Calculated properties

With DFT (r2SCAN), we obtain for Zr2CrGe2 (P4/mbm) (remark: the magnetic order is undecided) a maximum atomic magnetic moment μ_max of 3.06 Bohr magnetons, a volume magnetization μ0M of 0.00 T, a magnitude of the spin polarization at the Fermi level of 0.00 % and an energy by which FM order is favored over the best competing order of -2 meV per magnetic atom.
With DFT (r2SCAN), we obtain for SrTiNb2N5 (P21/c) an average volume per atom of 13.2 Å^3/atom.
Calculations on TaW (R-3m, no. 166) with DFT (r2SCAN) yield a calculated bandgap of 0.00 eV.
Calculations on LuVBi2 (P-3m1, no. 164) with r²SCAN+rVV10 yield an E_form of -0.38 eV/atom.